Simulation summary

[PBEsol] Al4Hf3C6 (space group R-3m), neutral Hf vacancy (site 2 of 2), 52-atom cell: average outward movement of the atoms coordinating the defect site = 0.090 angstrom, largest atomic shift in the host crystal = 0.090 angstrom